Simulation summary

At the GGA-PBEsol level, Sr3CaMg8 (No. 156) shows a formation energy of -0.11 eV atom⁻¹. According to GGA-PBE, KBiS2 (R-3m) (remark: doubtful: it includes the strain energy of another functional's geometry) has a formation energy of -0.79 eV atom⁻¹. According to SevenNet-l3i5 (machine-learned potential), CoNiB2 (No. 38) has a formation energy of -0.31 eV atom⁻¹. According to PET-OMat-S (machine-learned potential), Nb3CN2 (No. 71) has a formation energy of -0.83 eV atom⁻¹. At the r²SCAN level, InAlSb2 (R3m) (remark: doubtful: it includes the strain energy of another functional's geometry) shows a formation energy of -0.23 eV atom⁻¹. At the PET-OMAD-S (machine-learned potential) level, Zr5Be (No. 155) shows a formation energy of 0.06 eV atom⁻¹. At the r²SCAN level, 3R-MoS2 (No. 160) (remark: doubtful: it includes the strain energy of another functional's geometry) shows a formation energy of -0.99 eV atom⁻¹. Experimentally, MoS2 (molybdenite, P63/mmc) has a formation enthalpy of -271.8 kJ/mol (298.15 K). At the GGA-PBEsol level, TaNb5S4O4 (No. 6) shows a formation energy of -1.65 eV atom⁻¹. At the PET-OMat-S (machine-learned potential) level, MgLuYAl (No. 216) shows a formation energy of -0.27 eV atom⁻¹. According to PET-OMAD-S (machine-learned potential), Mg7SiN6 (No. 72) has a formation energy of -0.90 eV atom⁻¹. According to PET-OMat-S+D3(BJ) (machine-learned potential), Hg3Zn2SeTe4 (Cm) has a formation energy of -0.22 eV atom⁻¹. According to GGA-PBE, Si3C2Ge (No. 119) (remark: doubtful: it includes the strain energy of another functional's geometry) has a formation energy of 0.18 eV atom⁻¹.